DFT results

Q: What does DD-RSH-CAM with spin-orbit coupling give for Y4Al4O11 (P1)?
A: The calculated excess of the least direct gap over the band gap by DD-RSH-CAM is 0.24 eV.

Q: What does DD-RSH-CAM with spin-orbit coupling give for chalcopyrite copper aluminium diselenide?
A: The calculated excess of the least direct gap over the band gap by DD-RSH-CAM is 0.00 eV.

Task: estimate the DD-RSH-CAM with spin-orbit coupling result for LN-type zinc metastannate.
Answer: calculated excess of the least direct gap over the band gap by DD-RSH-CAM 0.03 eV

Q: What does DD-RSH-CAM with spin-orbit coupling give for YBiSn2O7 (Imma)?
A: The calculated excess of the least direct gap over the band gap by DD-RSH-CAM is 0.00 eV.